Computed values

tetragonal SrSnO$_{3}$ (strontium stannate) (space group P4/mbm), biaxial ε$_{∥}$ = -0.75%, (001) plane
functional: GGA-PBE
hole effective mass m$_{h}$* harmonically averaged over directions: 1.017 m_e
elastic strain energy: 1.363 meV per atom
half-trace of the in-plane stress tensor (compression negative): -1.885 GPa

orthorhombic Ta$_{2}$O$_{5}$ (tantala) (space group Pmm2), biaxial ε$_{∥}$ = -3%, (001) plane
functional: r2SCAN+rVV10
hole effective mass m$_{h}$* harmonically averaged over directions: 1.910 m_e

PbHgS2 (space group P3m1)
functional: DFT-LDA
hole effective mass m$_{h}$* harmonically averaged over directions: 0.565 m_e

Cs2ClI (space group R-3m)
functional: r2SCAN meta-GGA
remark: doubtful
hole effective mass m$_{h}$* harmonically averaged over directions: 2.086 m_e

orthorhombic ordered W$_{0.5}$Mo$_{0.5}$Te$_{2}$ (space group Pmmn), under uniaxial strain of +0.75% in the [001] direction
functional: GGA-PBE
remark: doubtful
hole effective mass m$_{h}$* harmonically averaged over directions: 1.404 m_e

tetragonal MgTa$_{2}$O$_{6}$ (magnesium tantalate) (space group P4$_{2}$/mnm), P = 4 GPa
functional: revPBE
hole effective mass m$_{h}$* harmonically averaged over directions: 1.894 m_e

rhombohedral ordered GaSe$_{0.75}$S$_{0.25}$ (space group R3m)
functional: PBE+D3(BJ)
hole effective mass m$_{h}$* harmonically averaged over directions: 0.257 m_e

YSnSbS$_{4}$, 2D slab
functional: GGA-PBEsol
hole effective mass m$_{h}$* harmonically averaged over directions: 0.302 m_e

monoclinic ordered Mg$_{0.25}$Zn$_{0.75}$O (space group Pm), +3% shear, axes [100] and [001]
functional: GGA-PBE
hole effective mass m$_{h}$* harmonically averaged over directions: 0.636 m_e
elastic strain energy: 1.334 meV per atom
stress in shear: 1.159 GPa

WMoO6 (space group Pmma)
functional: rSCAN
remark: doubtful
hole effective mass m$_{h}$* harmonically averaged over directions: 1.627 m_e

orthorhombic YAlO$_{3}$ (yttrium orthoaluminate) (space group Imma), under biaxial strain of +2% in the (001) plane, other dimensions fixed
functional: GGA-PBE
hole effective mass m$_{h}$* harmonically averaged over directions: 1.079 m_e

monoclinic SnGeSiN$_{4}$ (space group Pm), under uniaxial strain of -0.5% in the [100] direction
functional: GGA-PBEsol
remark: doubtful
hole effective mass m$_{h}$* harmonically averaged over directions: 3.326 m_e

HfSnSi2O8 (space group Pmmm)
functional: GGA-PBE
hole effective mass m$_{h}$* harmonically averaged over directions: 2.069 m_e

Sc2GeSb2Se7 (space group P-3m1), -0.75% biaxial strain in the (0001) plane
functional: DFT-LDA
remark: doubtful
hole effective mass m$_{h}$* harmonically averaged over directions: 0.696 m_e

beta-silicon carbide, +3% [110] uniaxial strain, lateral dimensions fixed
functional: LDA (VWN)
hole effective mass m$_{h}$* harmonically averaged over directions: 0.495 m_e
observed: unstrained SiC (3C, F-43m): hole mass 0.45 m_e

TaNbO5 (space group P2/m), +0.75% shear strain between [001] and [010]
functional: GGA-PBEsol
hole effective mass m$_{h}$* harmonically averaged over directions: 1.738 m_e
elastic strain energy: -0.657 meV per atom
stress in shear: 0.102 GPa